Q: What does MACE-MPA-0 (machine-learned potential) give for Mn1 Si1 Y1 (P4/nmm)?
A: The formation energy from the elements is -0.6 eV per atom.

Experimentally, unstrained BN (hexagonal, P63/mmc) has a band gap of 6.4 eV (approximate).
Task: estimate the HSE06@PBE result for wurtzite BN ((0001)-plane biaxial strain: +1.5%).
Answer: calculated E_gap 6.7 eV

Task: estimate the PBE result for B1 Ge2 Nb1 (R3m).
Answer: D(E) averaged from about 0.2 eV below to about 0.2 eV above EF 0.326 states/eV per atom and average Fermi velocity 6.591 10⁵ m/s

Q: What does PBEsol give for Bi1 O6 Pb2 V1 (P4/mmm) (remark: not the ground state)?
A: The lattice parameter a is 4.152 angstrom, the lattice parameter c is 8.125 angstrom, the volumetric mass density is 9.133 g/cm^3 and the mean distance to the closest neighbouring atom is 2.119 angstrom.

Q: What does PBEsol give for IrCoAl2 (Fm-3m)?
A: The D(E) averaged from about 0.2 eV below to about 0.2 eV above EF is 0.437 states/eV per atom and the average Fermi velocity is 3.401 10⁵ m/s.

Task: estimate the PBEsol result for half-Heusler HfPtGe (F-43m).
Answer: lowest ω_opt(Γ) (< 0 if imaginary) 173.8 cm⁻¹

Task: estimate the SevenNet-l3i5 (machine-learned potential) result for B4P3N (P-43m).
Answer: lowest ω_opt(Γ) (< 0 if imaginary) 343.4 cm⁻¹

Task: estimate the PBEsol result for Ge2 N4 Si1 (Pm) ([001]–[010] shear strain: +2.4%).
Answer: average electron effective mass 0.33 mₑ

Q: What does LDA give for Mn1 Nb1 (Cmmm)?
A: The calculated E_gap is 0.0 eV.

Task: estimate the r2SCAN result for Cd1 Se2 Sn1 (R-3m) (at the lattice parameters of SnZnSe2).
Answer: mean distance to the closest neighbouring atom 2.810 angstrom and average of the 6 shortest interatomic distances from the Cd site 2.780 angstrom

Task: estimate the LDA (VWN) result for MoReP2Br2 (P-6m2).
Answer: D(E) averaged from about 0.2 eV below to about 0.2 eV above EF 0.629 states/eV per atom

Q: What does PBE give for Ta2NbCN2 (Ima2)?
A: The formation energy from the elements is -0.9 eV per atom.

Q: What does MACE-MPA-0+D3(BJ) (machine-learned potential) give for InGa5PAs5 (Cm)?
A: The bulk modulus B is 73 GPa.

Q: What does SevenNet-0 (machine-learned potential) give for Cd2SeSO8 (Pm) (remark: without LO-TO splitting)?
A: The highest Γ-point phonon frequency is 1082 cm⁻¹.

Q: What does PBE+U give for Ca2 Cr1 In1 O5 (Ima2)?
A: The net magnetic moment μ is 0.0 μB per atom.

Q: What does HSE06@PBE give for K1 Na1 Nb1 O6 Sb1 (F-43m)?
A: The calculated E_gap is 4.1 eV.